a mean-field microkinetic model on RPBE//rev-vdW-DF2 (worse than guessing on published processes) run on deposition of molybdenum on Mo(110) by thermal ALD cycles of MoO2(CH3COCHCOCH3)2/SiH(CH3)3, doses: 10 Pa for 2 s then 100 Pa for 10 s, with 5 s purges, acac: acetylacetonate (remark: this model missed its lab check; the model has no sink for the precursor's carbon, so any that stays limits growth; saturation is unsure, as dense layers rebuild the surface; no growth of Mo, with solid C favoured; that may be false, as this functional puts deposition too far uphill) finished: net Mo growth per cycle (100 °C) = 0.00 atoms/nm², net Mo growth per cycle (200 °C) = 0.00 atoms/nm², net Mo growth per cycle (300 °C) = 0.00 atoms/nm², net Mo growth per cycle (400 °C) = 0.00 atoms/nm²